Density: theory against experiment

K2Hg3Se4 (Pbcn). Measurements give 6.42 g/cm³ (orthorhombic, 153 K, X-ray density). Calculations give 6.34 g/cm³ with r2SCAN+rVV10.

Ca2Sn (Pnma). In the lab it is 3.47 g/cm³ (single crystal, 273 K). Calculations give 3.41 g/cm³ with HSE06, 3.51 g/cm³ with r2SCAN+rVV10 and 3.437 g/cm³ with PBE.

Cs2ZnCl4 (Pnma). In the lab it is 3.329 g/cm³ (pycnometry). Calculations give 3.34 g/cm³ with r2SCAN and 3.5 g/cm³ with r2SCAN+rVV10.

V8C7 (P4332). Measurements give 5480 kg/m³, or 5.48 g/cm³ (cubic). Calculations give 5.71 g/cm³ with r2SCAN, 5.83 g/cm³ with PBEsol and 5.96 g/cm³ with LDA.